{"compound": "amorphous Al2O3 with 7.2 OH/nm²", "system": "reaction C5H9O2* + H2 → tBuCOOH + H* at a full inhibitor layer of pivalic acid (bound by tBuCOOH + OH* → C5H9O2* + H2O; 3.6 per nm²), 1.11 nm² cell, gas at 10 Pa", "method": "transition-state theory on r²SCAN+rVV10", "remark": "this method missed its lab check on layers' densities and losses; a higher saddle may lie on the way; one patch of a glass that a learned potential made; the loss may only thin the layer; the slab has a lower form", "log10(net TOF / s⁻¹) at 150 °C, without competing reactions": -18.2, "log10(net TOF / s⁻¹) at 250 °C, without competing reactions": -13.2, "log10(net TOF / s⁻¹) at 350 °C, without competing reactions": -9.8, "log10(net TOF / s⁻¹) at 450 °C, without competing reactions": -7.4}
{"compound": "clean molybdenum (110) surface", "system": "reaction Hhfac → C5HF6O2* + H* (by C-H scission; Hhfac = hexafluoroacetylacetone (enol)), 1.12 nm² cell, gas at 10 Pa", "method": "transition-state theory on rev-vdW-DF2//r²SCAN+rVV10", "remark": "this method missed its lab check on sticking probabilities; assumes that the H is carried off", "log10(net TOF / s⁻¹) at 150 °C, without competing reactions": 4.2, "log10(net TOF / s⁻¹) at 250 °C, without competing reactions": 4.2, "log10(net TOF / s⁻¹) at 350 °C, without competing reactions": 4.2, "log10(net TOF / s⁻¹) at 450 °C, without competing reactions": 4.1}
{"compound": "amorphous HfO2 with 6.7 OH per nm²", "system": "reaction O-[C3H9Si]* + Hf(OtBu)4 → O-Hf(OtBu)3* + [C3H9Si]OtBu (Hf(OtBu)4 = tetrakis(tert-butoxo)hafnium) at a full inhibitor layer of (dimethylamino)trimethylsilane (bound by SiMe3(NMe2) + H* → SiC3H9* + C2H7N; 2.5 per nm²), 1.19 nm² cell, gas at 10 Pa", "method": "transition-state theory on ωB97M-V//r²SCAN+rVV10", "remark": "not checked against measurements; crowded by its periodic images; one patch of a glass that a learned potential made; with estimated vibrations", "log10(net TOF / s⁻¹) at 150 °C, without competing reactions": -17.0, "log10(net TOF / s⁻¹) at 250 °C, without competing reactions": -15.3, "log10(net TOF / s⁻¹) at 350 °C, without competing reactions": -14.2}
{"compound": "methyl-terminated amorphous SiO2 with residual OH (2.8 Si-CH3 and 1.4 OH per nm²), a model of SiOCH", "system": "reaction Ru(tmm)(CO)3 → Ru(tmm)(CO)2* + CO (Ru(tmm)(CO)3 = tricarbonyl(trimethylenemethane)ruthenium) at a full inhibitor layer of HCOOH (bound by HCOOH + OH* → CHO2* + H2O; 1.4 per nm²), 1.45 nm² cell, gas at 10 Pa", "method": "transition-state theory on HSE06-D3(BJ)//r²SCAN+rVV10", "remark": "not checked against measurements; an unconfirmed saddle; one patch of a glass that a learned potential made; the slab may have a lower form; with estimated vibrations", "log10(net TOF / s⁻¹) at 150 °C, without competing reactions": -15.9, "log10(net TOF / s⁻¹) at 250 °C, without competing reactions": -13.0, "log10(net TOF / s⁻¹) at 350 °C, without competing reactions": -10.9}
{"compound": "clean tungsten (110) surface", "system": "reaction Hf(OtBu)4 → C16H35HfO4* + H* (by C-H scission; Hf(OtBu)4 = tetrakis(tert-butoxo)hafnium) at a full inhibitor layer of ethanol (bound by EtOH → C2H5O* + ½ H2; 6.7 per nm²), 1.48 nm² cell, gas at 10 Pa", "method": "transition-state theory on rev-vdW-DF2//r²SCAN+rVV10", "remark": "not checked against measurements; a product has no bond to the surface, and might desorb; an unconfirmed saddle; assumes that the H is carried off; with estimated vibrations", "log10(net TOF / s⁻¹) at 150 °C, without competing reactions": -31.1, "log10(net TOF / s⁻¹) at 250 °C, without competing reactions": -26.6, "log10(net TOF / s⁻¹) at 350 °C, without competing reactions": -23.5}
{"compound": "amorphous Ta2O5 with 4.7 OH/nm²", "system": "reaction O-H* + RuCpEt(CO)2 → O-RuEt(CO)2* + CpH (RuCpEt(CO)2 = dicarbonyl(cyclopentadienyl)(ethyl)ruthenium), 1.27 nm² cell, gas at 10 Pa", "method": "transition-state theory on r²SCAN+rVV10", "remark": "this method missed its lab check on sticking probabilities; one patch of a glass that a learned potential made; the slab has a lower form; with estimated vibrations", "log10(net TOF / s⁻¹) at 150 °C, without competing reactions": -8.1, "log10(net TOF / s⁻¹) at 250 °C, without competing reactions": -6.3, "log10(net TOF / s⁻¹) at 350 °C, without competing reactions": -5.0, "log10(net TOF / s⁻¹) at 450 °C, without competing reactions": -4.2}
{"compound": "TiN(111) terminated by a full O overlayer where the next N plane would sit, with one H per three O", "system": "reaction Mo(MeCp)(CO)2(NO) → Mo(MeCp)(CO)(NO)* + CO (Mo(MeCp)(CO)2(NO) = dicarbonyl(methylcyclopentadienyl)(nitrosyl)molybdenum), 0.93 nm² cell, gas at 10 Pa", "method": "transition-state theory on optB88-vdW//r²SCAN+rVV10", "remark": "r2SCAN+rVV10 missed its lab check on sticking probabilities; with estimated vibrations", "log10(net TOF / s⁻¹) at 150 °C, without competing reactions": -10.9, "log10(net TOF / s⁻¹) at 250 °C, without competing reactions": -9.2, "log10(net TOF / s⁻¹) at 350 °C, without competing reactions": -8.0, "log10(net TOF / s⁻¹) at 450 °C, without competing reactions": -7.1}
{"compound": "amorphous WO3 with 4.1 OH/nm² (model of the native oxide on W)", "system": "reaction [C2H5O]* + MoO2Cl2 → Cl* + [C2H5O]MoO2Cl at a full inhibitor layer of ethanol (bound by EtOH + OH* → C2H5O* + H2O; 3.4 per nm²), 1.46 nm² cell, gas at 10 Pa", "method": "transition-state theory on HSE06-D3(BJ)//r²SCAN+rVV10", "remark": "not checked against measurements; from a constrained structure, not a true saddle; one patch of a glass that a learned potential made; the products lie above the transition state; with estimated vibrations", "log10(net TOF / s⁻¹) at 250 °C, without competing reactions": -8.6, "log10(net TOF / s⁻¹) at 400 °C, without competing reactions": -6.7, "log10(net TOF / s⁻¹) at 550 °C, without competing reactions": -5.5}
{"compound": "amorphous TiO2 with 4.1 OH/nm²", "system": "reaction O-H* + Hf(NMe2)4 → O-Hf(NMe2)3* + HNMe2 (Hf(NMe2)4 = tetrakis(dimethylamido)hafnium) at a full inhibitor layer of aniline (bound by aniline + OH* → C6H6N* + H2O; 2.7 per nm²), less one molecule per cell,, 1.46 nm² cell, gas at 10 Pa", "method": "transition-state theory on rev-vdW-DF2//r²SCAN+rVV10", "remark": "not checked against measurements; from a constrained structure, not a true saddle; one patch of a glass that a learned potential made; the separated products may be too high; with estimated vibrations", "log10(net TOF / s⁻¹) at 150 °C, without competing reactions": 4.1, "log10(net TOF / s⁻¹) at 250 °C, without competing reactions": 4.1, "log10(net TOF / s⁻¹) at 350 °C, without competing reactions": 3.8}
{"compound": "Ge(100)-(2×1), with one H on each dimer atom", "system": "reaction Ge-H* + SiH4 → Ge-SiH3* + H2, 1.28 nm² cell, gas at 10 Pa", "method": "transition-state theory on optB88-vdW//r²SCAN+rVV10", "remark": "r2SCAN+rVV10 missed its lab check on sticking probabilities; other bonds change too", "log10(net TOF / s⁻¹) at 150 °C, without competing reactions": -13.9, "log10(net TOF / s⁻¹) at 250 °C, without competing reactions": -10.8, "log10(net TOF / s⁻¹) at 350 °C, without competing reactions": -8.7, "log10(net TOF / s⁻¹) at 450 °C, without competing reactions": -7.1}
{"compound": "a-Si3N4 surface bearing 4.3 NH2 groups and 4.3 NH groups per nm²", "system": "reaction N-H* + Mo(NMe2)4 → N-Mo(NMe2)3* + HNMe2 (Mo(NMe2)4 = tetrakis(dimethylamido)molybdenum) at a full inhibitor layer of acetylacetone (enol) (bound by Hacac + NH2* → C5H7O2* + NH3; 3.4 per nm²), 1.16 nm² cell, gas at 10 Pa", "method": "transition-state theory on r²SCAN+rVV10", "remark": "not checked against measurements; from a constrained structure, not a true saddle; its edge-sharing tetrahedra may be unusually reactive; its electronic state is in doubt; one patch of a glass that a learned potential made; the final products' energy is unknown; the slab has a lower form; with estimated vibrations", "log10(net TOF / s⁻¹) at 150 °C, without competing reactions": -77.2, "log10(net TOF / s⁻¹) at 250 °C, without competing reactions": -63.0, "log10(net TOF / s⁻¹) at 350 °C, without competing reactions": -53.3}
{"compound": "Si(100) (2×1) reconstructed surface with every dimer atom capped by one Cl", "system": "reaction BCl3 → BCl2* + Cl* (opening one of the surface's Si-Si bonds), 1.18 nm² cell, gas at 10 Pa", "method": "transition-state theory on rev-vdW-DF2//r²SCAN+rVV10", "remark": "this method missed its lab check on sticking probabilities; the product can fall back, so it assumes a further step that takes 1 s", "log10(net TOF / s⁻¹) at 150 °C, without competing reactions": -32.5, "log10(net TOF / s⁻¹) at 250 °C, without competing reactions": -28.6, "log10(net TOF / s⁻¹) at 350 °C, without competing reactions": -25.9, "log10(net TOF / s⁻¹) at 450 °C, without competing reactions": -24.0}
{"compound": "(2×1)-reconstructed Si0.5Ge0.5(100) with each dimer atom capped by one Cl", "system": "reaction Cl* + Si2H6 → H* + SiH2(SiH3)Cl, 1.22 nm² cell, gas at 10 Pa", "method": "transition-state theory on optB88-vdW//r²SCAN+rVV10", "remark": "r2SCAN+rVV10 missed its lab check on sticking probabilities; a lower path may exist; a lower, reacted state exists; one random arrangement of the alloy", "log10(net TOF / s⁻¹) at 150 °C, without competing reactions": -12.4, "log10(net TOF / s⁻¹) at 250 °C, without competing reactions": -9.9, "log10(net TOF / s⁻¹) at 350 °C, without competing reactions": -8.2, "log10(net TOF / s⁻¹) at 450 °C, without competing reactions": -7.0}
{"compound": "clean NiSi(010) facet (space group No. 62 in the Pnma setting, shortest lattice vector b)", "system": "reaction [C5H14NSi]* + HfCl4 → Cl* + [C5H14NSi]HfCl3* at a full inhibitor layer of (dimethylamino)trimethylsilane (bound by SiMe3(NMe2) → SiC5H14N* + ½ H2; 0.9 per nm²), 1.13 nm² cell, gas at 10 Pa", "method": "transition-state theory on rev-vdW-DF2//r²SCAN+rVV10", "remark": "not checked against measurements; the product can fall back, so it assumes a further step that takes 1 s; the slab has a lower form; with estimated vibrations", "log10(net TOF / s⁻¹) at 150 °C, without competing reactions": -20.3, "log10(net TOF / s⁻¹) at 250 °C, without competing reactions": -17.4, "log10(net TOF / s⁻¹) at 350 °C, without competing reactions": -16.6}
{"compound": "clean copper (111) surface", "system": "reaction PhSH → SPh* + H* (by S-H scission; PhSH = benzenethiol), 0.88 nm² cell, gas at 10 Pa", "method": "transition-state theory on optB88-vdW//r²SCAN+rVV10", "remark": "r2SCAN+rVV10 missed its lab check on sticking probabilities; assumes that the H is carried off", "log10(net TOF / s⁻¹) at 150 °C, without competing reactions": 4.3, "log10(net TOF / s⁻¹) at 250 °C, without competing reactions": 3.8, "log10(net TOF / s⁻¹) at 350 °C, without competing reactions": 3.2, "log10(net TOF / s⁻¹) at 450 °C, without competing reactions": 2.8}
{"compound": "clean cobalt (0001) surface", "system": "reaction Hf(NMe2)4 → C8H23HfN4* + H* (by C-H scission; Hf(NMe2)4 = tetrakis(dimethylamido)hafnium) at a full inhibitor layer of butanethiol (bound by BuSH → C4H9S* + ½ H2; 6.1 per nm²), less one molecule per cell,, 1.47 nm² cell, gas at 10 Pa", "method": "transition-state theory on rev-vdW-DF2//r²SCAN+rVV10", "remark": "not checked against measurements; a surface atom is drawn up, over an unknown barrier; from a constrained structure, not a true saddle; the final products' energy is unknown; with estimated vibrations", "log10(net TOF / s⁻¹) at 150 °C, without competing reactions": -44.7, "log10(net TOF / s⁻¹) at 250 °C, without competing reactions": -37.2, "log10(net TOF / s⁻¹) at 350 °C, without competing reactions": -32.1}
{"compound": "hydroxylated m-ZrO2(-111), bridging OH coverage 4.5 nm⁻²", "system": "reaction O-H* + Ru(EtCp)2 → O-Ru(EtCp)* + EtCpH (Ru(EtCp)2 = bis(ethylcyclopentadienyl)ruthenium) at a full inhibitor layer of (dimethylamino)trimethylsilane (bound by SiMe3(NMe2) + H* → SiC3H9* + C2H7N; 3.0 per nm²), less one molecule per cell,, 1.33 nm² cell, gas at 10 Pa", "method": "transition-state theory on HSE06-D3(BJ)//r²SCAN+rVV10", "remark": "not checked against measurements; with estimated vibrations", "log10(net TOF / s⁻¹) at 150 °C, without competing reactions": -27.3, "log10(net TOF / s⁻¹) at 250 °C, without competing reactions": -22.5, "log10(net TOF / s⁻¹) at 350 °C, without competing reactions": -19.1}
{"compound": "bare Ru(0001)", "system": "reaction [C6H6N]* + Ru(cymene)(chd) → [C6H6N]Ru(cymene)* + chd (Ru(cymene)(chd) = (1,3-cyclohexadiene)(p-cymene)ruthenium) at a full inhibitor layer of aniline (bound by aniline → C6H6N* + ½ H2; 1.9 per nm²), 1.57 nm² cell, gas at 10 Pa", "method": "transition-state theory on rev-vdW-DF2//r²SCAN+rVV10", "remark": "not checked against measurements; a spectator ligand has slipped on or left its metal; from a constrained structure, not a true saddle; with estimated vibrations", "log10(net TOF / s⁻¹) at 150 °C, without competing reactions": -17.4, "log10(net TOF / s⁻¹) at 250 °C, without competing reactions": -14.6, "log10(net TOF / s⁻¹) at 350 °C, without competing reactions": -12.7}
{"compound": "clean platinum (111) surface", "system": "reaction SiMe3(NMe2) → C5H14NSi* + H* (by C-H scission; SiMe3(NMe2) = (dimethylamino)trimethylsilane), 1.07 nm² cell, gas at 10 Pa", "method": "transition-state theory on optB88-vdW//r²SCAN+rVV10", "remark": "r2SCAN+rVV10 missed its lab check on sticking probabilities; assumes that the H is carried off; its electronic state is in doubt", "log10(net TOF / s⁻¹) at 150 °C, without competing reactions": 3.9, "log10(net TOF / s⁻¹) at 250 °C, without competing reactions": 3.3, "log10(net TOF / s⁻¹) at 350 °C, without competing reactions": 2.3, "log10(net TOF / s⁻¹) at 450 °C, without competing reactions": 1.7}
{"compound": "amorphous MoO3 with 4.1 OH per nm² (a model of molybdenum's native oxide)", "system": "reaction O-[C6H11]* + HfCl4 → O-HfCl3* + [C6H11]Cl at a full inhibitor layer of 3-hexyne (bound by hexyne + H* → C6H11*; 2.7 per nm²), 1.46 nm² cell, gas at 10 Pa", "method": "transition-state theory on r²SCAN+rVV10", "remark": "not checked against measurements; from a constrained structure, not a true saddle; its electronic state is in doubt; one patch of a glass that a learned potential made; other bonds change too; with estimated vibrations", "log10(net TOF / s⁻¹) at 150 °C, without competing reactions": 4.1, "log10(net TOF / s⁻¹) at 250 °C, without competing reactions": 3.8, "log10(net TOF / s⁻¹) at 350 °C, without competing reactions": 3.3}
{"compound": "OH-covered wurtzite CoO(0001) (5.7 bridging OH/nm²) as a model for the native oxide on Co", "system": "reaction HfCl4 → HfCl4* (between the inhibitors) at a full inhibitor layer of aniline (bound by aniline + OH* → C6H6N* + H2O; 3.6 per nm²), 1.40 nm² cell, gas at 10 Pa", "method": "transition-state theory on HSE06-D3(BJ)//r²SCAN+rVV10", "remark": "not checked against measurements; a lower path may exist; from a constrained structure, not a true saddle; the top may be a constrained point on the way into the layer; with estimated vibrations", "log10(net TOF / s⁻¹) at 150 °C, without competing reactions": -9.1, "log10(net TOF / s⁻¹) at 250 °C, without competing reactions": -4.8, "log10(net TOF / s⁻¹) at 350 °C, without competing reactions": -1.9}
{"compound": "amorphous InGaZnO4 with 6.9 OH/nm²", "system": "reaction C6H6N* + H* → aniline at a full inhibitor layer of aniline (bound by aniline + OH* → C6H6N* + H2O; 4.3 per nm²), 1.16 nm² cell", "method": "transition-state theory on HSE06-D3(BJ)//r²SCAN+rVV10", "remark": "r2SCAN+rVV10 missed its lab check on layers' densities and losses; one patch of a glass that a learned potential made; the loss may only thin the layer; the slab has a lower form", "log10(net TOF / s⁻¹) at 150 °C, without competing reactions": -4.5, "log10(net TOF / s⁻¹) at 250 °C, without competing reactions": -1.1, "log10(net TOF / s⁻¹) at 350 °C, without competing reactions": 1.3, "log10(net TOF / s⁻¹) at 450 °C, without competing reactions": 3.0}